At the HSE06 hybrid DFT level, La<sub>2</sub>O<sub>6</sub>PdPt (C2/m) shows a calculated E<sub>g</sub>^dir of 2.33 eV, a calculated E<sub>g</sub> (with SOC) of 2.36 eV and a calculated minimum direct band gap with spin-orbit coupling of 2.36 eV.
At the r2SCAN meta-GGA level, Y3Zr4 (P63/m) shows a reflectance at a wavelength of 450 nm of 59 %, a reflectance at a wavelength of 550 nm of 57 %, a reflectance at a wavelength of 633 nm of 59 % and a reflectance at a wavelength of 650 nm of 59 %.